Pt7Cu2 (space group P-31m) by DFT (r2SCAN) => states at the Fermi level per eV per atom of its element (Pt 5d) 0.97, states at the Fermi level per eV per atom of its element (Cu 3d) 0.38